compound	space group	system	theory	remark	result
amorphous oxide of In and Zn in the atomic ratio 5:1	-	O atom (bonded to 4 In; 2.52 Å from the defect) at an O vacancy holding one H (charge +1; as H on metal; the missing O was bonded to 3 In; nearest metals In at 1.9 Å, In at 2.0 Å, In at 2.1 Å, Zn at 3.5 Å and In at 3.5 Å)	HSE06 on r2SCAN geometries	such values missed their lab check; a learned potential made the glass; the sign means little, as η is near 1	¹⁷O C_Q -2.52 MHz
beta-Ga₂O₃	C2/m	point defect P_O, threefold (two tetrahedral Ga neighbors) O site, charge -1, P relaxed off the site	HSE06 (partly with r2SCAN force constants) + T-matrix	not checked against measurements; the defect's scattering is probably a little low; a charged defect's resonance can depend on the cell's size	lowest frequency of resonant phonon scattering, identified from phase shifts, sharp or broad 2.7 THz
reaction Al(C2H5)2(Cp)* → Al(C2H5)2* + (Cp)* on Al-terminated NiAl(100)	-	-	optB88-vdW//rev-vdW-DF2	this method puts whole depositions too far uphill; an adsorbate's ring lies on the surface, and has nearly left its metal	reaction energy E_rxn, non-interacting separate adsorbates -0.52 eV
aqueous reaction H2O + H16GeOSi9 (SMILES O[Si]12[SiH2][SiH]3[SiH2][SiH]([SiH2][SiH]([SiH2]3)[GeH2]1)[SiH2]2) → H18GeO2Si9 (SMILES O[Si]1(O)[SiH2][SiH]2[SiH2][SiH]([GeH3])[SiH2][SiH]([SiH2]2)[SiH2]1)	-	undissociated molecules at 1 mol/L in pure water, no explicit solvent	ωB97M-V/SMD//B3LYP-D4	checked against only a few measurements	ΔG at 25 °C -40.7 kJ mol⁻¹; Eel(products) − Eel(reactants) -63.5 kJ mol⁻¹
amorphous oxide of In and Zn in the atomic ratio 1:3	-	O atom (bonded to 4 Zn at 1.90 to 2.02 Å), defect-free, quenched sample 6	r2SCAN with semicore states	such values missed their lab check; a learned potential made the glass	¹⁷O C_Q 1.66 MHz
Ga7AlAs8	F-43m	Ni on Ga's site, an ordered alloy, on the 4a site with 4 As neighbours at a mean 2.46 Å	r2SCAN with HSE06 band edges	a charge may not be stable; this method missed its lab check	lowest stable charge state q -2 e
the reaction Ru(cyclo[CH2CHCHCHCHCH])* → Ru* + cyclo[CH2CHCHCHCHCH]* on Ru(10-15) precovered with 11.8 O per nm²	-	1.35 nm² cell	rev-vdW-DF2	this method missed its lab check on clean surfaces' barriers; the layer rearranges into a higher form than its reference, and a lower one may exist; an adsorbed state may be short-lived; the barrier may be too high, as the path starts above the reactants' lowest state; the search may have missed a lower arrangement of the layer; a lower path may have been missed; only an estimate, as no saddle converged	Ea of the reverse step, with the products adsorbed apart as the reference 1.44 eV
HfZrO4	Pc	vacancy of O next to a vacancy of O, on the O site with 2 Hf + 2 Zr neighbours at a mean 2.19 Å and the O site with 2 Hf + 2 Zr neighbours at a mean 2.19 Å, net spin 1 μB at charge -1 and 0 μB at charge -2, in a metastable form at charge -2	DD-r2SCAN	one charge is never the lowest (negative U); from an extrapolated curve; such barriers missed their lab check, and real ones can be far lower	classical electron capture barrier at charge -1 from the configuration coordinate diagram 0.01 eV
hydroxylated monoclinic ZrO2(001), with 7.5 bridging OH per nm²	-	loss peak (mostly the O-H stretch of OH bonded to two Zr) in the infrared difference spectrum (after less before, reacting groups only, field normal to the surface, 20 cm-1 line width) of the step O-H* + SiMe3(NMe2) → O-SiMe3* + HNMe2, 1.1 nm² cell	r2SCAN+rVV10	not checked against measurements; the product may have lower forms	integrated IR intensity of a single line as high as the loss peak, per cell 11 km/mol
the aqueous reaction H2O + Si(OH)3(SiH2F) → SiH3F + Si(OH)4	-	undissociated molecules at 1 mol/L in pure water, no explicit solvent	LC-ωPBE-D3(BJ)/SMD//B3LYP-D4	checked against only a few measurements	ΔG at 25 °C -123.5 kJ mol⁻¹
CCHCHC(O)CCHCHC(ads) → CCHCHCCO(ads) + CHCHC(ads) on Pt(111)	-	-	rev-vdW-DF2	this method missed its lab check	energy barrier for the surface reaction from the adsorbed initial state 1.22 eV
the reaction SiF4* → SiF3* + F* on Si-terminated tetragonal WSi2(112) precovered with 9.6 F per nm²	-	1.24 nm² cell	r2SCAN+rVV10//rev-vdW-DF2	not checked against measurements; the surface itself rearranges; the layer rearranges into a higher form than its reference, and a lower one may exist; an adsorbed state may be short-lived; may include a further rebuilding of the surface	reaction energy E_rxn, non-interacting separate adsorbates 0.94 eV
O interstitial defect in amorphous InGaZnO₄	-	at a site where it rests at charge 0 as a peroxide ion, with O bonded to Ga at 2.00 Å, Zn at 2.28 Å, and O bonded to Ga at 1.93 Å, Zn at 2.14 Å, In at 2.43 Å	HISS	a learned potential made the glass; not checked against measurements, and a related check on crystals missed; a single hole may be bound too weakly; one site in one model	effective electron–electron correlation energy U -0.53 eV
rock salt MgO	-	(Ga_Mg–Hᵢ) defect complex, charge +1, spin 1/2, about C4v symmetry, nucleus: O with 1 H at 1.03 Å and 5 Mg at 1.93 to 2.18 Å, 1.03 Å from the atom with the most spin	PBEsol on HSE06 geometries	this charge is never the stable one	Fermi contact hyperfine coupling a_iso of ¹⁷O -144 MHz; ¹⁷O anisotropic HFCC A_aniso (A∥ = A_iso + 2A_aniso) -23.9 MHz; ¹⁷O quadrupole coupling constant -4.87 MHz; atomic spin population (Voronoi partitioning) 0.132 electrons
reaction MoCp2Cl2(g) + 5/4 H2O(g) → Mo(s) + 7/4 CpH(g) + 5/4 CO(g) + 2 HCl(g)	-	-	ωB97M(2) with measured sublimation enthalpies	the same calculation in ωB97M-V missed its lab check	reaction enthalpy at 298 K 2.56 eV
wurtzite GaN	P63mc	Mg on Ga's site next to a vacancy of Ga, net spin 1 μB at charge +1 and 0 μB at charge 0	HSE	such barriers missed their lab check, and real ones can be far lower	classical electron capture barrier at charge +1 from the configuration coordinate diagram 0.78 eV; Marcus barrier for electron capture in charge state +1 0.96 eV
transition state of the gas-phase ligand exchange MoHCp(CO)3 + AlCl3 → MoHCl(CO)3 + AlCpCl2	-	singlet path, step 1 of 2	ωB97X-D3(BJ)	-	unsigned imaginary frequency νi 109 cm^-1; sum of Hirshfeld charges on the atoms of the first reactant 0.26 e
bare amorphous Al2O3	-	Cl atom (bonded to B) of intact adsorbed BCl3, coverage 0.90 per nm²	HSE06 ΔSCF on r2SCAN+rVV10 geometries	not checked against measurements; one small patch, and a learned potential made the glass; at best metastable, as a reacted form is lower; a bond of the surface opens	ΔBE(Cl 2p3/2) vs. Cl bonded to B in BCl₃(g) -1.71 eV
CO adsorbed on GaAs(110) with one OH on each top Ga and one H on each top As	-	coverage 0.74 per nm², intact	RPBE-D3//r2SCAN+rVV10	not checked against measurements; the surface is metastable, as it has a lower form; at best metastable, as a reacted form is lower in r2SCAN+rVV10	binding energy to the surface (negative if bound) -0.18 eV
chlorine-doped 2H-WSe₂ (P63/mmc) at a doping concentration of 2.0×10²¹ cm⁻³ (6.25% of Se sites)	-	bulk layered crystal, periodic array of neutral dopants, at the undoped r2SCAN+rVV10 lattice, no spin-orbit coupling	r2SCAN on r2SCAN+rVV10 geometries	the same calculation in HSE06 missed its lab check; the sampled k-points may miss some valleys	electron optical effective mass (undoped host, same electron concentration, jellium background) 0.633 m_0; intraband plasma frequency of the pure host at equal electron doping with a homogeneous neutralizing background 2.10 eV
amorphous oxide of In and Zn in the atomic ratio 1:2	-	In atom (bonded to 6 O at 2.10 to 2.51 Å), defect-free, quenched sample 6	LAK on r2SCAN geometries	such values missed their lab check, which had only other elements; a learned potential made the glass; the sign means little, as η is near 1	C_Q(¹¹⁵In) -234 MHz
low-cristobalite SiO₂(101) (single-silanol coverage: 4.9 nm⁻²)	-	band of the Mo-O stretch of O bonded to Mo and Si (mixed with the Si-O stretch of O bonded to Mo and Si; one mode per cell) at the reacting site before the step O-MoCl4* + AlEt3 → O-MoEtCl3* + AlEt2Cl (earlier: MoCl5 binds at O-H and loses Cl as HCl), 1.6 nm² cell	r2SCAN+rVV10	-	average bond length for the stretching mode 1.791 angstrom; longitudinal Cartesian force constant between the bonded atoms 28.7 eV/Å²; relative weight of the specified vibration in the band 54 %
4H-SiC (P63mc) doped with lead to 1.3×10²¹ cm⁻³ (2.78% of the silicon sites)	-	periodic array of neutral dopants, site beside 4 C (hexagonal), at the undoped r2SCAN lattice, site symmetry 3m, no spin-orbit coupling	LAK on r2SCAN geometries	not checked against measurements; another form is close in energy, and other methods may prefer it	VBM shift upon doping, with host-core alignment 0.114 eV; unfolded weight at the valence band edge Ev 74 %; lead character of the valence band edge 7.3 %; EC(doped) − EC(undoped) with the host cores aligned 0.040 eV; fraction of spectral weight preserved at the conduction band edge 97 %; percentage contribution of lead to the conduction band minimum (CBM) 1.7 %
Mo at the Σ = 9 (114)[1-10] symmetric tilt grain boundary in bcc W	-	1.17 solute atoms per nm²	RPBE	the same calculation in r2SCAN missed its lab check	solute segregation energy from its most stable site in bulk W to the most favourable segregation site (negative for exothermic segregation) -0.18 eV
AlN(0001) with 0.75 F per top-layer Al atom	-	C atom (bonded to 3 H and C; C-C 1.48 Å) of intact adsorbed acetylacetone (enol), coverage 1.00 per nm²	r2SCAN on r2SCAN+rVV10 geometries	the slab has an unscreened polarization field; a bond of the surface opens	initial-state Bader charge of C (no core hole) 0.04 e; final-state partial charge on C from Bader analysis, including the charge of the core hole -1.14 e; change in adsorbate Bader electron population from the ground state to the core-hole state (overestimates electron transfer) 0.10
CH2CO adsorbed on Al/Ru-terminated RuAl(110)	-	-	rev-vdW-DF2	some starts fell apart, so it may be short-lived	ΔZPVE on adsorption 0.07 eV; net adsorbate charge (Bader partitioning of the electron density) -1.01 e; work function change upon adsorption at one adsorbate per 1.01 nm² -0.04 eV; maximum harmonic vibrational wavenumber of the adsorbate 3117 cm^-1
freestanding ZrO₂ membrane with (-111) faces and 6 cation layers, derived from the monoclinic P21/c polymorph	-	bare, doped with 2 Nd for Zr and 1 O vacancy per 44 Å² cell, dopants in the outermost cation layer	PBEsol on r2SCAN+rVV10 geometries	not checked against measurements	solution energy of neodymium for host + hexagonal Nd₂O₃ → Nd-doped host + monoclinic ZrO₂ -0.455 eV per Nd; change in vacuum-level discontinuity on dopant incorporation (surface near the dopants minus remote surface) -1.25 eV
AlN (P63mc) with Si on 2.78% of the Al sites (1.3×10²¹ cm⁻³)	-	periodic array of neutral dopants, at the undoped r2SCAN lattice, site symmetry m, no spin-orbit coupling	LAK on r2SCAN geometries	not checked against measurements; another form is close in energy, and other methods may prefer it	calculated average energy above Ev of the dopant-induced gap band in the majority-spin channel 4.35 eV; calculated lowest energy of the dopant-induced majority-spin band in the gap, referenced to the top of the valence band 4.19 eV; calculated majority-spin in-gap impurity band maximum above the valence band edge 4.43 eV; electron filling of the in-gap majority-spin dopant band 100 %; Si character of the majority-spin in-gap impurity band 20 %; weight on the first coordination shell of Si of the majority-spin impurity band (IB) within the bandgap 31 %
SiCl₄* → SiCl₃* + Cl* step on Si-terminated CoSi₂(111) at an acetylacetonate (acac) precoverage of 3.4 nm⁻²	-	1.49 nm² cell, acac: acetylacetonate	rev-vdW-DF2	this method missed its lab check on clean surfaces' barriers; the surface itself rearranges; the layer rearranges into a lower form than its reference; the layer has a lower arrangement that the search missed; the barrier may be too high, as the path starts above the reactants' lowest state; counts from the reactant's rearranged layer; the top may be too high, as its layer is in a higher form than the reactant's; the barrier may be too low, as DFT didn't follow the whole path	energy barrier for the surface reaction from the adsorbed initial state 1.13 eV
SiH₃CH₃* splitting into CH₃* and SiH₃* on the (112) facet of tetragonal MoSi₂, Si-terminated, with 12.1 O per nm² preadsorbed	-	1.24 nm² cell	harmonic transition-state theory on RPBE//rev-vdW-DF2	the layer has a lower arrangement that the search missed; the surface itself rearranges; may include a further rebuilding of the surface; only an estimate, as no saddle converged	base-10 logarithm of the reaction probability per incident gas molecule at 300 °C, if not blocked by the layer -20.7
amorphous oxide with a metal composition of In:Ga:Zn = 3:2:1	-	O atom (of a hydroxyl; neighbours In at 2.15 Å (which has 6 O), In at 2.19 Å (5 O), Zn at 2.42 Å (5 O); H at 0.985 Å; 0.98 Å from the defect) at interstitial H (charge +1; as a hydroxyl; nearest metals In at 2.4 Å, In at 2.6 Å, Ga at 2.6 Å, Ga at 2.6 Å and Zn at 2.7 Å), 1 eV broadening, energy scale calibrated to ZnO's measured peak	r2SCAN with a full core hole	not checked against measurements; a learned potential made the glass	maximum cross-section σ_max of the 1st of 3 O K-edge absorption peaks 0.88 Mb; σ_abs at O K-edge peak 2 of 3 1.25 Mb; O K-edge XAS peak height (absolute cross section, 3rd of 3 peaks) 1.23 Mb
gas-phase protolysis YCp3 + HCl → YCp2Cl + CpH	-	-	PW6B95-D3(BJ)//ωB97X-D3(BJ)	the same calculation in ωB97M-V missed its lab check on transition metals' reaction enthalpies	enthalpy of reaction at 298 K -37.4 kJ mol⁻¹